Simulation summary

rhombohedral Li2ZrTeO6 in No. 146
functional: r²SCAN+rVV10
formation energy: -2.35 eV/atom

tavorite-type NaFe(SO4)F
functional: r²SCAN+U
formation energy: -2.01 eV/atom

rhombohedral HgZnS2 in No. 160
functional: HSE06+D3
formation energy: -0.57 eV/atom

tetragonal Cs2AuBr5 in No. 107
functional: r²SCAN+rVV10
formation energy: -1.16 eV/atom

hexagonal LaPdP in No. 194
functional: r2SCAN meta-GGA
formation energy: -1.44 eV/atom

triclinic BaMg3Cd8Te12 in No. 1
functional: HSEsol
formation energy: -0.73 eV/atom

Ta2BeSi in P21/m
functional: r2SCAN meta-GGA
formation energy: -0.60 eV/atom

KMgAsO4 in P21
functional: r2SCAN meta-GGA
formation energy: -2.13 eV/atom

monoclinic rubidium tungstate in No. 12
functional: r²SCAN+rVV10
formation energy: -2.38 eV/atom

rhombohedral SnAsTe3 in No. 160
functional: r²SCAN+D4
formation energy: -0.09 eV/atom

rhombohedral chromium(III) selenide
functional: r2SCAN meta-GGA
formation energy: -0.83 eV/atom
experiment: Cr2Se3 (γ): formation enthalpy -246.7 kJ/mol (298.15 K, from Gibbs energy at 453 K and calorimetric entropies, electrochemical cell)

Ti3ZnN in Pm-3m
functional: r2SCAN meta-GGA
formation energy: -0.98 eV/atom

Be2Sn2AsP3 in C2
functional: r2SCAN meta-GGA
formation energy: -0.28 eV/atom

AlSbO4 in C2/m
functional: r2SCAN meta-GGA
formation energy: -2.19 eV/atom

orthorhombic La5Te3 in No. 62
functional: r2SCAN meta-GGA
formation energy: -1.31 eV/atom

BaPbF6 in R-3m
functional: HSE06 hybrid DFT
formation energy: -2.79 eV/atom

orthorhombic Cu5Ge2 in No. 63
functional: r2SCAN meta-GGA
formation energy: 0.07 eV/atom

orthorhombic SrCaPb in No. 62
functional: optB86b-vdW
formation energy: -0.64 eV/atom

rhombohedral SrMg(CO3)2 in No. 167
functional: r2SCAN meta-GGA
formation energy: -2.33 eV/atom

tetragonal MnV2O4 in No. 141
functional: r2SCAN meta-GGA
formation energy: -2.47 eV/atom

orthorhombic NbNiSi in No. 62
functional: r²SCAN+rVV10
formation energy: -0.77 eV/atom

hexagonal niobium digermanide in No. 180
functional: revTPSS
formation energy: -0.52 eV/atom
experiment: formation enthalpy -0.301 eV/atom (298 K)

rhombohedral Ni3CoO6 in No. 148
functional: r2SCAN meta-GGA
formation energy: -1.14 eV/atom

hexagonal NaGeSb in No. 186
functional: r2SCAN meta-GGA
formation energy: -0.25 eV/atom

tetragonal Ni8Si in No. 139
functional: r2SCAN meta-GGA
formation energy: -0.17 eV/atom

FeCuAl in P4/nmm
functional: r²SCAN+rVV10
formation energy: -0.20 eV/atom

tetragonal La2Ni3IrSn4 in No. 99
functional: r2SCAN meta-GGA
formation energy: -0.59 eV/atom

trigonal RbP3O8 in No. 147
functional: r2SCAN meta-GGA
formation energy: -2.25 eV/atom

tetragonal TbPdSb2 in No. 129
functional: r2SCAN meta-GGA
formation energy: -0.89 eV/atom

triclinic Mg7ZnV8O16 in No. 2
functional: HSE06 hybrid DFT
formation energy: -2.56 eV/atom

monoclinic Pd8AgAu2 in No. 12
functional: r2SCAN meta-GGA
formation energy: -0.04 eV/atom

BiScO3 in R3c
functional: r²SCAN+rVV10
formation energy: -2.61 eV/atom